DFT results

crystal & symmetry & method & result \\
\hline
Rb$_{2}$ZnSnCl$_{6}$ & P1, #1 & r2SCAN + spin-orbit coupling & valence-band spin splitting Δ$_{v}$ 0.00 meV; linear-in-k valence-band spin-splitting parameter 0.05 eV Å; spin-orbit-induced spin splitting in the conduction band 7 meV; spin-splitting strength α in the conduction band 0.09 eV Å \\
AuNb(PO$_{4}$)$_{2}$ & C2/m, #12 & r2SCAN + spin-orbit coupling & valence-band spin splitting Δ$_{v}$ 0.00 meV; linear-in-k valence-band spin-splitting parameter 0.00 eV Å; spin-orbit-induced spin splitting in the conduction band 0.00 meV; spin-splitting strength α in the conduction band 0.00 eV Å \\
RbPb$_{2}$YF$_{8}$ & Pmmm, #47 & r2SCAN + spin-orbit coupling & valence-band spin splitting Δ$_{v}$ 0.00 meV; linear-in-k valence-band spin-splitting parameter 0.00 eV Å; spin-orbit-induced spin splitting in the conduction band 0.00 meV; spin-splitting strength α in the conduction band 0.00 eV Å \\
CsAcGeO4 & P21/m & r2SCAN + spin-orbit coupling & valence-band spin splitting Δ$_{v}$ 0.00 meV; linear-in-k valence-band spin-splitting parameter 0.00 eV Å; spin-orbit-induced spin splitting in the conduction band 0.00 meV; spin-splitting strength α in the conduction band 0.00 eV Å \\
InMo$_{2}$O$_{7}$F & P2/c, #13 & r2SCAN + spin-orbit coupling & valence-band spin splitting Δ$_{v}$ 0.00 meV; linear-in-k valence-band spin-splitting parameter 0.00 eV Å; spin-orbit-induced spin splitting in the conduction band 0.00 meV; spin-splitting strength α in the conduction band 0.00 eV Å \\
Mg$_{2}$(BO$_{3}$)F & Pnma, #62 & r2SCAN + spin-orbit coupling & valence-band spin splitting Δ$_{v}$ 0.00 meV; linear-in-k valence-band spin-splitting parameter 0.00 eV Å; spin-orbit-induced spin splitting in the conduction band 0.00 meV; spin-splitting strength α in the conduction band 0.00 eV Å \\
Li$_{2}$ZnF$_{4}$ & C2/m, #12 & r2SCAN + spin-orbit coupling & valence-band spin splitting Δ$_{v}$ 0.00 meV; linear-in-k valence-band spin-splitting parameter 0.00 eV Å; spin-orbit-induced spin splitting in the conduction band 0.00 meV; spin-splitting strength α in the conduction band 0.00 eV Å \\
K$_{2}$Pb$_{2}$TeS$_{2}$ & C2/m, #12 & r2SCAN + spin-orbit coupling & valence-band spin splitting Δ$_{v}$ 0.00 meV; linear-in-k valence-band spin-splitting parameter 0.00 eV Å; spin-orbit-induced spin splitting in the conduction band 0.00 meV; spin-splitting strength α in the conduction band 0.00 eV Å \\
Li$_{3}$ReH$_{8}$ & I$\bar{4}$2m, #121 & r2SCAN + spin-orbit coupling & valence-band spin splitting Δ$_{v}$ 0.00 meV; spin-orbit-induced spin splitting in the conduction band 38 meV \\
cinnabar-type HgSe & P3$_{2}$21, #154 & r2SCAN + spin-orbit coupling & valence-band spin splitting Δ$_{v}$ 32 meV; spin-orbit-induced spin splitting in the conduction band 0.00 meV; spin-splitting strength α in the conduction band 0.07 eV Å \\
TlIF$_{4}$ & C2/c, #15 & r2SCAN + spin-orbit coupling & valence-band spin splitting Δ$_{v}$ 0.00 meV; linear-in-k valence-band spin-splitting parameter 0.00 eV Å; spin-orbit-induced spin splitting in the conduction band 0.00 meV; spin-splitting strength α in the conduction band 0.00 eV Å \\
C13H14MnNO3 & C2 & r2SCAN + spin-orbit coupling & valence-band spin splitting Δ$_{v}$ 0.00 meV; spin-orbit-induced spin splitting in the conduction band 0.00 meV \\
Y$_{2}$MgTe$_{4}$ & C2/m, #12 & r2SCAN + spin-orbit coupling & valence-band spin splitting Δ$_{v}$ 0.00 meV; linear-in-k valence-band spin-splitting parameter 0.00 eV Å; spin-orbit-induced spin splitting in the conduction band 0.00 meV; spin-splitting strength α in the conduction band 0.00 eV Å \\
K$_{3}$Y$_{2}$ScO$_{6}$ & C2/m, #12 & r2SCAN + spin-orbit coupling & valence-band spin splitting Δ$_{v}$ 0.00 meV; linear-in-k valence-band spin-splitting parameter 0.00 eV Å; spin-orbit-induced spin splitting in the conduction band 0.00 meV; spin-splitting strength α in the conduction band 0.00 eV Å \\
Rb$_{3}$TlTh$_{2}$S$_{6}$ & C2/m, #12 & r2SCAN + spin-orbit coupling & valence-band spin splitting Δ$_{v}$ 0.00 meV; linear-in-k valence-band spin-splitting parameter 0.00 eV Å; spin-orbit-induced spin splitting in the conduction band 0.00 meV; spin-splitting strength α in the conduction band 0.00 eV Å \\
C6H14O2S2 & P-1 & r2SCAN + spin-orbit coupling & valence-band spin splitting Δ$_{v}$ 0.00 meV; linear-in-k valence-band spin-splitting parameter 0.00 eV Å; spin-orbit-induced spin splitting in the conduction band 0.00 meV; spin-splitting strength α in the conduction band 0.00 eV Å \\
MgCd2TeO6 & P21/c & r2SCAN + spin-orbit coupling & valence-band spin splitting Δ$_{v}$ 0.00 meV; linear-in-k valence-band spin-splitting parameter 0.00 eV Å; spin-orbit-induced spin splitting in the conduction band 0.00 meV; spin-splitting strength α in the conduction band 0.00 eV Å \\
Sr$_{2}$LaPaS$_{6}$ & R3, #146 & r2SCAN + spin-orbit coupling & valence-band spin splitting Δ$_{v}$ 24 meV; spin-orbit-induced spin splitting in the conduction band 30 meV; spin-splitting strength α in the conduction band 0.14 eV Å \\
PbBi$_{6}$Te$_{10}$ & R$\bar{3}$m, #166 & r2SCAN + spin-orbit coupling & valence-band spin splitting Δ$_{v}$ 0.00 meV; linear-in-k valence-band spin-splitting parameter 0.00 eV Å; spin-orbit-induced spin splitting in the conduction band 0.00 meV; spin-splitting strength α in the conduction band 0.00 eV Å \\
Li$_{2}$TlGaO$_{4}$ & I$\bar{4}$2m, #121 & r2SCAN + spin-orbit coupling & valence-band spin splitting Δ$_{v}$ 0.00 meV; spin-orbit-induced spin splitting in the conduction band 0.00 meV; spin-splitting strength α in the conduction band 0.05 eV Å \\
Na2GaF5 & Cmcm & r2SCAN + spin-orbit coupling & valence-band spin splitting Δ$_{v}$ 0.00 meV; linear-in-k valence-band spin-splitting parameter 0.00 eV Å; spin-orbit-induced spin splitting in the conduction band 0.00 meV; spin-splitting strength α in the conduction band 0.00 eV Å \\
Ba2PtH6 & Cmce & r2SCAN + spin-orbit coupling & valence-band spin splitting Δ$_{v}$ 0.00 meV; linear-in-k valence-band spin-splitting parameter 0.00 eV Å; spin-orbit-induced spin splitting in the conduction band 0.00 meV; spin-splitting strength α in the conduction band 0.00 eV Å \\
K$_{2}$ZrTe$_{3}$O$_{12}$ & R$\bar{3}$m, #166 & r2SCAN + spin-orbit coupling & valence-band spin splitting Δ$_{v}$ 0.00 meV; linear-in-k valence-band spin-splitting parameter 0.00 eV Å; spin-orbit-induced spin splitting in the conduction band 0.00 meV; spin-splitting strength α in the conduction band 0.00 eV Å \\
RbCaPSe$_{4}$ & P2$_{1}$/m, #11 & r2SCAN + spin-orbit coupling & valence-band spin splitting Δ$_{v}$ 0.00 meV; linear-in-k valence-band spin-splitting parameter 0.00 eV Å; spin-orbit-induced spin splitting in the conduction band 0.00 meV; spin-splitting strength α in the conduction band 0.00 eV Å \\